Calculated properties

cubic WV (Fd3̄m, no. 227) by DFT-r2SCAN -> unit-cell parameter a 6.155 angstrom, ρ 13.38 g/cm^3, mean NN distance 2.665 angstrom, shortest W nearest-neighbour distance 2.665 angstrom, longest center-to-vertex distance in the W coordination polyhedron 2.665 angstrom
TaAl2Cu (P4/mmm) by DFT-PBEsol -> heat of formation -0.26 eV/atom
monoclinic PbCl₄ (C2/c, no. 15), at 1.5 GPa by LDA+SOC (remark: without LO-TO splitting) -> top zone-centre optical mode 336 1/cm
monoclinic Th₄N₄ClF₃ (Cm, no. 8) by SCAN+rVV10 (remark: doubtful: it includes the strain energy of another functional's geometry) -> heat of formation -2.93 eV/atom
tetragonal RuIrW₂ (P4/mmm, no. 123) by MS-PBEl -> mean density of states in a window of roughly ±0.2 eV centred on EF 0.733 states/eV per atom, average Fermi velocity 5.671 10⁵ m/s
monoclinic LiNaH₂S₂ (C2, no. 5) by DFT (LDA) -> heat of formation -0.88 eV/atom
tetragonal ScCs₂Cl₅ (P4/mmm, no. 123) by DFT-PBEsol -> heat of formation -2.20 eV/atom
orthorhombic Pb₃Si₂C₃ (Fmm2, no. 42) by DFT-r2SCAN -> lowest optical phonon frequency at Γ (imaginary shown as negative) -167.7 1/cm
Rb2TlSbO4 (Imm2) by mBEEF -> heat of formation -1.57 eV/atom
SrCu2O3 (Pmmn), -1.5% uniaxial strain along [001] by DFT-PBEsol (remark: without LO-TO splitting) -> top zone-centre optical mode 615 1/cm
monoclinic HgAg₂GeS₂Te₂ (C2, no. 5), -4.5% uniaxial strain along [010] by MACE-MPA-0 (machine-learned potential) -> average volume per atom 28.0 Å³/atom
Ba2SrCl6 (P-62m), +1.5% shear strain between [1-100] and [0001] by DFT-r2SCAN -> strain energy per atom 0.401 meV/atom, shear stress component 0.307 GPa